Computed values

Task: estimate the r²SCAN result for Al3 Cu1 Hf3 Rh2 (P6̄2m).
Answer: enthalpy of formation -0.8 eV/atom

Task: estimate the r²SCAN result for Ag2 Ca1 F8 In1 (P2/m).
Answer: enthalpy of formation -2.5 eV/atom

Q: What does r²SCAN give for Ge3 La1 Mo1 (P6₃/mmc)?
A: The enthalpy of formation is -0.5 eV/atom.

Task: estimate the r²SCAN result for Nb3 Zr4 (P2₁/m).
Answer: enthalpy of formation 0.1 eV/atom

Task: estimate the r²SCAN result for Au1 Ni4 Np1 (F4̄3m).
Answer: enthalpy of formation -0.3 eV/atom

Task: estimate the r²SCAN result for Ca1 O1 Si1 Sr2 (P4/mmm).
Answer: enthalpy of formation -1.5 eV/atom

Task: estimate the r2SCAN+U result for Co3 Fe1 La4 O12 (P1̄).
Answer: enthalpy of formation -2.6 eV/atom

Q: What does r²SCAN give for In3 Pd2 Pt1 Zr3 (P6̄2m)?
A: The enthalpy of formation is -0.7 eV/atom.

Q: What does r2SCAN+U give for K4TlNp3O12 (Im-3m)?
A: The enthalpy of formation is -2.5 eV/atom.

Task: estimate the r²SCAN result for As1 Se1 Y2 (I4₁/amd).
Answer: enthalpy of formation -2.0 eV/atom

Task: estimate the r²SCAN result for Cr5 V3 (Cmmm).
Answer: enthalpy of formation 0.0 eV/atom

Task: estimate the r2SCAN+rVV10 result for C₂H₈Co₃O₁₀S₂ (P2₁/c).
Answer: enthalpy of formation -1.0 eV/atom